formula	space group	system	functional	remark	hole conductivity effective mass (directional harmonic mean) [mₑ]	observed
Sr2HfTiO6	Amm2	-	DFT-PBE	doubtful	1.395	-
YSc4InN6	Cm	uniaxial strain ε = -1.5% along [010]	DFT (LDA)	-	0.373	-
AlYO3	P3m1	at 4.5 GPa	DFT (r2SCAN)	-	1.289	-
MnTe	Cmc2_1	-	WC	doubtful	0.737	MnTe (hexagonal, P63/mmc): hole mass 0.35 m_e (single crystal, 2.5e+17 carriers per cm³, 100 K, p-type, from thermopower and resistivity)
SnZnO2	P4mm	-	r2SCAN+rVV10	doubtful	1.012	-
Ruddlesden-Popper Sr2ZrO4	-	uniaxial strain ε = -1.6% along [001]	DFT (LDA)	doubtful	1.458	-
BaMoSe4	I4_1/a	-	WC	-	0.784	-
La2S2Se	P-3m1	-	PBE+D3(BJ)	doubtful	1.742	-
LaScTa2O8	Cm	-	DFT (r2SCAN)	-	4.204	-
Cd2In2O5	P6_3/mmc	in the Zn2In2O5 lattice	DFT-PBE	-	1.845	-
In3Ga2AlP6	Cm	in the In3Ga2AlAs6 lattice	DFT-PBE	doubtful: the gap is so narrow that the bands may be inverted	0.080	-
TiSiO4	P2/c	at 8 GPa	DFT-PBEsol	doubtful	1.586	-
CsGaTe2	C2/c	(010) plane strained biaxially by -3%	PBE+D3(BJ)	doubtful	0.865	-
ordered Hf0.2Zr0.8O2	R-3m	at 10 GPa	DFT-PBEsol	-	0.691	-
LaYAl2O6	I-42m	-0.8% biaxial strain in the (001) plane	DFT-PBEsol	doubtful	1.001	-
ordered Hf0.5Ti0.5O2	Pc	-	DFT-PBE	-	1.265	-